crystal, space group, system, method, remark, result
WSSe, P3m1, "Cl substituting for S (site 2 of 4), 1 in 12", r2SCAN+D3(BJ), doubtful, net spin magnetic moment per cell 0.998 μB
Fe2Co3PtNi2, Fmm2, -, PBEsol, -, average distance from Co to its 12 nearest neighbors 2.511 Å
intermetallic NiPt, -, "film with its surfaces parallel to the (110) planes, roughly 8 Å in thickness, a {100} face of the cubic parent, outermost platinum substituted with aluminum", PBEsol, -, WF 4.6 eV
wurtzite SiC (10-10), -, "film thickness: 5.3 Å, termination: H", r2SCAN, -, EA 1.4 eV
WS2 (tungsten sulfide), "P63/mmc, no. 194", "two-dimensional crystal, 4L", SevenNet-l3i5+D3(BJ) (machine-learned potential), -, cleavage energy Ecl 0.6 J/m^2
YScAl4N6 (yttrium scandium aluminum nitride), "Cm, no. 8", "neutral Li interstitial (Li_i), 36-atom supercell, elemental reference states", PBEsol, -, formation energy 2.0 eV
PbSiC2 (11-20), "R3m, no. 160", 10.2-Å-thick slab, PET-MAD-S 1.6 (machine-learned potential), -, surface energy σ 1.0 J/m^2
intermetallic CoCuAl3, "P3m1, no. 156", -, optB86b-vdW, -, electronic density of states near the Fermi level (within about 0.2 eV) 0.273 states/eV per atom